First-principles data

CH₃NC adsorbed on δ-Ni₂Si(100) (b < a < c setting) with Ni termination / rev-vdW-DF2 / q_Bader(ads) -0.27 e / work-function difference between the surface with and without the adsorbate, one adsorbate per 1.05 nm² -0.73 eV / wavenumber of the stiffest harmonic adsorbate mode 3037 1/cm
H₂* + Cl* → HCl* + H* on Rh(111) predosed to 7.0 Cl per nm², surface cell area 1.01 nm² / rev-vdW-DF2 / r‡(H–H), breaking bond 1.70 Å / forming H-Cl bond distance at the TS 1.34 Å / ν_imag of the transition state (magnitude, slab frozen) 317 1/cm / net charge on the adsorbate at the saddle point (Bader partitioning) -0.03 e / ZPE correction to the forward barrier 0.01 eV
gaseous TiCl3(NMe2)⁻, doublet, anion of: trichloro(dimethylamido)titanium / ωB97X-D3(BJ) / zero-point vibrational energy (ZPVE) 2.311 eV
free-standing SnO₂(001) thin film (rutile, P42/mnm, 5 cation layers), adsorbate-free / one-shot HSE06 on r²SCAN+rVV10 orbitals and geometries (remark: not checked against measurements; a one-shot gap may be too wide; the k-mesh can miss a band edge) / bulk-referenced electron affinity (average of the two surfaces) 4.74 eV
monoclinic HfO2 (space group P21/c), interstitial F next to interstitial H, charge -1, spin 1/2, about C1 symmetry, nucleus: Hf with 7 O at 2.04 to 2.25 Å, 5.67 Å from the atom with the most spin / r²SCAN on HSE06 geometries (remark: this charge is never the stable one) / Voronoi spin population of the atom 0.009 electrons
pair of neutral Br and Cs atoms in vacuum, ΔE = E_pair − ΣE_atom, lowest electronic state identified / scalar-relativistic r²SCAN (remark: not checked against measurements) / pair potential V(r) at r = 0.3 Å 11142.7 eV / pair potential V(r) at r = 0.35 Å 7601.6 eV / pair potential V(r) at r = 0.4 Å 5240.8 eV / pair potential V(r) at r = 0.45 Å 3712.3 eV / pair potential V(r) at r = 0.5 Å 2726.7 eV / pair potential V(r) at r = 0.6 Å 1581.0 eV
aluminum nitride (AlN), Va_N–O_N complex, charge +1, spin 1/2, about Cs symmetry, nucleus: Al with 3 N at 1.85 to 1.86 Å and 1 O at 1.90 Å, 3.19 Å from the atom with the most spin / r²SCAN on HSE06 geometries / ²⁷Al nuclear quadrupole coupling constant (NQCC) 13.8 MHz / Voronoi spin population of the atom 0.006 electrons
gaseous HNCO, name: isocyanic acid / CCSD(T)//ωB97X-D3(BJ) (remark: the ion is at best metastable) / EA_adiab -0.49 eV
splitting of surface-bound Ta(NH)F₃ into surface-bound TaF₃ and NH on the nitrogen-terminated (10-11) face of the epsilon phase of TaN / harmonic transition-state theory on RPBE//rev-vdW-DF2 (remark: the saddle has no imaginary mode on a rigid slab) / log10(kf/s⁻¹) at 200 °C 3.0 / log10(kf/s⁻¹) at 300 °C 4.7 / log10(kf/s⁻¹) at 400 °C 5.9 / log10 kb (s⁻¹ per site, unit coverages) at 300 °C 7.6
amorphous InGaZnO₄ generated with a cooling rate of 3 K/ps, O atom (bonded to 2 Ga and 1 Zn; 2.78 Å from the defect) at an O vacancy holding one H (charge +1; as H on metal; the missing O was bonded to 2 Ga and 2 Zn; nearest metals Zn at 1.6 Å, Zn at 2.2 Å, Ga at 2.3 Å, Ga at 2.6 Å and Ga at 3.5 Å) / r2SCAN meta-GGA (remark: not checked against measurements; a learned potential made the glass; without the cell's charged background, about 0.2 eV higher per unit of positive charge; with the core hole its sign may differ) / initial-state oxygen 1s core-electron binding energy minus its mean value in the film without defects 0.12 eV / O 1s BE shift (initial state only, same atom, defective minus pristine) 0.02 eV
quartz (SiO₂) (space group P3₂21), Va_O–Hf_Si complex, charge +1, spin 1/2, about C1 symmetry, nucleus: Si with 3 O at 1.58 to 1.59 Å, with the most spin / HSE06 hybrid DFT (remark: this charge is never the stable one) / Voronoi spin population of the atom 0.437 electrons / s-orbital spin population in the atom's PAW sphere 0.039 electrons / p-projected spin magnetization within the atom's PAW sphere 0.078 electrons / integrated d spin density inside the atomic PAW sphere 0.035 electrons
fluorine substituting for oxygen in amorphous indium gallium zinc oxide (In:Ga:Zn = 4:1:1), averaged over sites, EF = CBM, ½F₂ and ½O₂ references / HSE06 hybrid DFT (remark: a learned potential made the glass; not checked against measurements; some sites trap no further electrons) / defect formation energy E^f[X^q] for q = +1 -1.33 eV